Calculated properties

A C atom (in C11H20O2; bonded to 3 H and C; one of 6 alike) of reacted 2,2,6,6-tetramethyl-3,5-heptanedione (enol) (inserted into a surface Si-N bond) on Si$_3$N$_4$ (amorphous, 4.3 NH$_2$ + 4.3 NH per nm²) (θ = 0.43 nm⁻²) was studied in r2SCAN on r2SCAN+rVV10 geometries (remark: one small patch, and a learned potential made the glass; the surface is metastable, as it has a lower form; other products may be lower), where its atoms-in-molecules (AIM) charge on C in the ground state equals -0.01 e, its q$_{Bader}$(C) with the core hole (hole charge included) equals -1.11 e, its adsorbate Bader electron gain in the core-hole state (overstates charge transfer) equals 0.13 and its range of initial-state C 1s core-level shifts among like atoms (max − min) equals 0.41 eV.

Within G0W0@ωB97X-D3(BJ)//ωB97X-D3(BJ), gaseous AlCl2(SH) (name: dichloro(sulfanyl)aluminium) (remark: not checked against measurements) is found to have a vertical ionization energy from occupied level 2 (counted from the HOMO, degenerate levels as one) of 11.9 eV, a vertical ionization energy from occupied level 3 (counted from the HOMO, degenerate levels as one) of 12.3 eV, a vertical ionization energy from occupied level 4 (counted from the HOMO, degenerate levels as one) of 13.0 eV, a vertical ionization energy from occupied level 5 (counted from the HOMO, degenerate levels as one) of 13.7 eV, a vertical ionization energy from occupied level 6 (counted from the HOMO, degenerate levels as one) of 14.7 eV and a vertical ionization energy from occupied level 7 (counted from the HOMO, degenerate levels as one) of 15.7 eV.

gaseous [GaBr3]2 (name: gallium tribromide dimer) was studied in binary-encounter-Bethe (BEB) theory on G0W0 levels//ωB97X-D3(BJ) (remark: not checked against measurements), where its ⟨σ$_{ion}$ v⟩ for Maxwellian electrons at kT_e = 2 eV equals 7.9e-16 m³/s, its ⟨σ$_{ion}$ v⟩ for Maxwellian electrons at kT_e = 3 eV equals 7e-15 m³/s, its ⟨σ$_{ion}$ v⟩ for Maxwellian electrons at kT_e = 5 eV equals 4.6e-14 m³/s and its ⟨σ$_{ion}$ v⟩ for Maxwellian electrons at kT_e = 10 eV equals 2.3e-13 m³/s.

Within RPBE//rev-vdW-DF2, the reaction RhF6* → RhF5* + F* on Rh(111) precovered with 9.9 Si per nm² (1.01 nm² cell) (remark: further bonds break past the saddle) is found to have a transition-state energy referenced to the vapour-phase reactant of -6.49 eV and an E$_{TS}$(covered) − E$_{TS}$(clean), both relative to the gas phase of -4.19 eV.

The silicon–magnesium complex ($\mathrm{Si_{B}}$–$\mathrm{Mg_{B}}$) in cubic BN (charge +1, spin 1/2, about Cs symmetry, nucleus: Mg with 4 N at 1.82 to 1.85 Å, part of the defect, 1.84 Å from the atom with the most spin) was studied in DD-PBE0 on HSE06 geometries, where its ²⁵Mg quadrupolar coupling constant C$_Q$ equals 12.8 MHz and its Voronoi spin population of the atom equals 0.030 electrons.

An In atom (neighbours O at 2.14, 2.17, 2.18, 2.24 and 2.27 Å; H at 1.93 Å; nearest metal Zn at 3.19 Å; 1.93 Å from the defect) at an O vacancy with one H 2.2 Å away (charge 0; as H on metal; the missing O was bonded to 2 In and 1 Ga; the metals nearest to the vacant site are Ga at 1.7 Å, In at 2.0 Å, In at 2.4 Å, Ga at 3.4 Å and Zn at 3.5 Å) in amorphous InGaZnO_x (In/Ga/Zn molar ratio 3/1/2) was studied in LAK on r2SCAN geometries (remark: a learned potential made the glass; this form is never the stable one in HSE06), where its s-projected atomic spin population (PAW sphere) equals 0.009 electrons, its p-orbital spin population in the atom's PAW sphere equals 0.013 electrons and its d-orbital spin population in the atom's PAW sphere equals 0.005 electrons.

Within DFT-r2SCAN, an O atom (bonded to 1 In, 1 Ga and 1 Zn; 3.30 Å from the defect) at interstitial H (charge -1; as H on metal; nearest metals Ga at 1.6 Å, Zn at 2.1 Å, In at 2.8 Å, Zn at 3.0 Å and Zn at 3.2 Å) in amorphous InGaZnO_x (In/Ga/Zn molar ratio 1/2/1) (remark: such values missed their lab check; a learned potential made the glass; usually not the lowest form at this charge) is found to have a C_Q(¹⁷O) of 4.30 MHz and an EFG tensor asymmetry of 0.23.

A Ga atom (bonded to 5 O; 3.88 Å from the defect) at an O vacancy (charge +2; the missing O was bonded to 3 Ga; nearest metals Ga at 1.8 Å, Ga at 2.0 Å, Ga at 2.4 Å, Ga at 3.2 Å and Ga at 3.2 Å) in amorphous GaZnO_x (Ga/Zn = 5/1) was studied in HSE06 on r2SCAN geometries (remark: such values missed their lab check; a learned potential made the glass), where its NQCC C_Q for Ga-71 equals -11.1 MHz.

The reaction SiH(NMe2)3 → SiH(NMe2)2* + NMe2* (dissociative adsorption) on clean anatase TiO$_2$(101) (in-plane supercell area of 1.16 nm²) was studied in r2SCAN+rVV10 (remark: this method missed its lab check on barriers), where its activation energy from the adsorbed state equals 0.71 eV, its energy of the transition state with respect to the infinitely separated reactants equals -0.76 eV, its reverse activation barrier E$_a$,r equals 0.77 eV and its overall barrier height, max(E$_j$ − E$_i$) over all states i and later states j equals 0.71 eV.

A surface Zn atom (bonded to 3 F and O, and to O of the adsorbate; 1.2 Å below the adsorbate-free surface's top heavy atom) beside intact adsorbed HCOOH on wurtzite ZnO(10$\bar{1}$0) fluorinated to 11.9 F/nm² (θ = 0.75 nm⁻²) was studied in PBEsol ΔSCF on r2SCAN+rVV10 geometries (remark: its lab check passed, but had no case like this; the surface is metastable, as it has a lower form; its calibration, in a metal, may not carry over; at best metastable, as a reacted form is lower), where its Zn 2p3/2 binding energy (referenced to the vacuum level of the adsorbate-free surface, calibrated to one measured line) equals 1028.07 eV.

Within HSE06 on r2SCAN+rVV10 geometries, B3-type GaN with cation-site occupancies of 8.33% Be and 8.33% Hf (σ = 0, single SQS configuration, Ga$_{40}$Be$_4$Hf$_4$N$_{48}$) (remark: this method missed its lab check) is found to have a computed bandgap energy (counting any defect levels) of 3.19 eV.

Br trapped at a vacancy of Ni in Ni2Si (space group Pnma) (the lowest of the inequivalent Ni sites) was studied in RPBE on rescaled r2SCAN geometries (remark: not checked against measurements; the whole cell distorts with the interstitial, so it may depend much on the cell's size; the small cell strains the interstitial, raising its energy; includes the vacancy's move to another kind of site), where its log10 of the vacancy concentration per host atom required to trap 50% of the Br at 100 °C equals -34.7, its log10 of the vacancy concentration per host atom required to trap 50% of the Br at 400 °C equals -19.2 and its log10 of the vacancy concentration per host atom required to trap 50% of the Br at 800 °C equals -12.0.

the reaction N2H4* → 2 NH2* on Ir(111) precovered with 1.9 hfac per nm² (1.61 nm² cell, hfac: hexafluoroacetylacetonate) was studied in harmonic transition-state theory on rev-vdW-DF2 (remark: this method missed its lab check on clean surfaces' barriers; the barrier may be too low, as DFT didn't follow the whole path; any barrier to entering the layer is left out), where its log10 γ (reaction probability per gas-phase collision with the surface, no blocking by the layer, 300 °C) equals 0.0.

Within PBE0-D3(BJ)//ωB97X-D3(BJ), the gas-phase dissociative ionization e⁻ + ScH(OiPr)2 → Sc(OiPr)2⁺ + H + 2 e⁻ (remark: not checked against measurements) is found to have a thermodynamic threshold (T = 0 K) of 8.43 eV.

the intermediate in the aqueous cleavage of the Si-O bond of Si(CH3)(OH)2-OSiH3 (a cluster model of a low-k organosilicate) by F⁻ (1 further explicit water, etchant at 1 mol/L, associative path; at this point: adduct) was studied in B3LYP-D4/C-PCM, where its length of the Si–O bond to the leaving group equals 1.780 angstrom, its new Si–F bond length equals 1.801 angstrom and its ∠(new bond, bond to LG) equals 175 degrees.

tetragonal (P42/nmc) ZrO2 with La on 6.25% of the cation sites and Ta on 6.25% of the cation sites (clamped to the polar phase's (001) plane at 0% biaxial strain, in its own lowest orientation, one quasi-random Zr28La2Ta2O64 cell) was studied in DFT (LDA) (remark: the same calculation in r2SCAN+rVV10 missed its lab check), where its energy referenced to the polar Pca21 film equals 4.9 meV per formula unit.

Mercury replacing silicon in zincblende GeSi (an ordered alloy, charge -1, spin 1/2, about Cs symmetry, nucleus: Ge with 4 Si at 2.40 to 2.41 Å, 3.82 Å from the atom with the most spin, mean of 2 alike) was studied in r2SCAN on HSE06 geometries (remark: sensitive to the k-mesh), where its Voronoi spin population of the atom equals 0.032 electrons.

interfacial Ti in the Ir(111)/Si$_3$N$_4$(0001) coincidence interface (beta polymorph of Si$_3$N$_4$) (one solute atom per 1.60 nm², with Si$_3$N$_4$ strained 3.2% and 3.2% to fit a 25:3 surface-cell match at 30° rotation) was studied in DFT-r2SCAN (remark: this method missed its lab check; an idealized interface, with no sites tried inside the Si3N4; the fracture surfaces are metastable; includes a transfer of charge that parted faces wouldn't have), where its free-surface minus interface segregation energy per solute atom (Rice-Wang, negative = embrittling), with the solute on the Si$_3$N$_4$ fracture surface equals 2.40 eV and its change in interfacial work of separation ΔW$_{sep}$ per area, solute on the Si$_3$N$_4$ side after fracture equals 0.24 J/m2.

the reaction Ni(CO)3* → Ni(CO)2* + CO* on Ni(111) was studied in rev-vdW-DF2 (remark: this method missed its lab check; no saddle was found on the path), where its proposed-path barrier height above the adsorbed initial state equals 0.00 eV.

Within PBEsol on HSE06 geometries, the scandium–lithium complex ($\mathrm{Sc_{Al}}$–$\mathrm{Li_{Al}}$) in aluminum nitride AlN (charge -1, spin 1/2, about Cs symmetry, nucleus: Sc with 5 N at 2.03 to 2.78 Å, part of the defect, 2.05 Å from the atom with the most spin) (remark: not checked against measurements) is found to have a C$_Q$(⁴⁵Sc) of -21.2 MHz.

Within DD-r2SCAN, an oxygen self-interstitial in hexagonal La$_2$O$_3$ (μ$_{tot}$(q = -1) = 1 μB, μ$_{tot}$(q = -2) = 0 μB) (remark: one charge is never the lowest (negative U); the carrier changes its orbital on the way; the host also self-traps holes; from an extrapolated curve; such barriers missed their lab check, and real ones can be far lower) is found to have a classical activation energy for hole capture at charge -2, from the CC diagram of 0.16 eV.

Within HISS, Si on Ga's site with added H near the interface of Al2O3 on GaN(0001) (6.1 Å into the GaN from interface 1, the Ga face, (0001), of GaN against Al2O3) (remark: one site in one model; shallow levels aren't counted; the passivant doesn't stay bonded at the defect) is found to have a thermodynamically stable charge state for E$_F$ at the GaN valence band maximum of 2 e and a stable defect charge state at E$_F$ = E$_C$ of GaN of 0.00 e.

HfH$_3$Cl + BH$_3$ → HfH$_4$ + BH$_2$Cl (gas-phase ligand exchange) was studied in ωB97M-V//ωB97X-D3(BJ) (remark: not checked against measurements), where its 298 K reaction enthalpy equals 123.6 kJ mol⁻¹, its reaction free energy ΔG at 100 °C and 1 bar equals 124.0 kJ mol⁻¹, its reaction free energy ΔG at 200 °C and 1 bar equals 124.3 kJ mol⁻¹, its reaction free energy ΔG at 300 °C and 1 bar equals 124.5 kJ mol⁻¹ and its reaction free energy ΔG at 400 °C and 1 bar equals 124.8 kJ mol⁻¹.

Within BEEF-vdW on rescaled rev-vdW-DF2 geometries, substitutional Pt at the Ti site 2.8 Å below the Si/Ti-terminated C54-TiSi$_2$(131) surface (indices refer to a cell with a < b < c) (remark: the same calculation in rev-vdW-DF2 missed its lab check on pure metals) is found to have a reaction energy ΔE for host + Pt(s) → Pt-substituted host + Ti(s) of 1.22 eV and a segregation energy E$_{seg}$ with respect to the same type of site at a depth of 4.6 Å (negative if this site is favoured) of 0.29 eV.